Within r2SCAN+rVV10, C₁₅H₁₉ClN₂Pd [No. 2] is found to have an E above hull of 165 meV/atom, an energy of cohesion of 4.70 eV per atom and a ρ_calc of 1.71 g cm⁻³. Within r2SCAN meta-GGA, BaMn2Sn2 [I4/mmm] is found to have a lightness in the CIE L*a*b* color space of 74, an a* of 3, a CIE 1976 b* coordinate of -1 and a CIE 1976 a,b chroma of 3. Within r2SCAN meta-GGA, R1 phase of Au₃Zn is found to have a computed energy gap of 0.00 eV. TiPt3 [Pmmn] was studied in r2SCAN meta-GGA, where its optical absorption per unit volume of a small spherical particle in water between 400 and 700 nm equals 7.0 μm²/μm³ and its optical absorption per unit volume of a small spherical particle in water between 700 and 1350 nm equals 3.3 μm²/μm³. Ba₂YbNbO₆ [No. 225] was studied in r2SCAN meta-GGA, where its Nb 4d electron count per atom (filled states) equals 2.6, its DOS-weighted average of E − E_VBM over occupied Nb 4d states equals -3.85 eV, its O 2p electron count per atom (filled states) equals 5.1 and its DOS-weighted average of E − E_VBM over occupied O 2p states equals -2.32 eV. Within r2SCAN meta-GGA, Sr₄InO₅ [No. 79] (remark: metallic, and in good metals electrons carry most of the heat) is found to have a ratio of bulk to shear moduli (K/G) of 1.95, a speed of longitudinal sound waves of 5.31 km/s, a shear sound velocity of 2.93 km/s, a mean sound velocity v_m of 3.26 km/s, a Θ_D of 379 K and a theoretical minimum κ_L of 0.95 W m-1 K-1. Fe₂TaIn [No. 225] was studied in r2SCAN meta-GGA, where its Fe 3d contribution to N(E_F) in states per eV per Fe atom equals 0.52, its Ta 5d contribution to N(E_F) in states per eV per Ta atom equals 0.18, its In 5s contribution to N(E_F) in states per eV per In atom equals 0.010 and its In 5p contribution to N(E_F) in states per eV per In atom equals 0.11. Within r2SCAN meta-GGA, Na₃Pu₂TaN₆ [No. 12] is found to have a density of states at the Fermi level with spin-orbit coupling of 0.14 per eV per atom.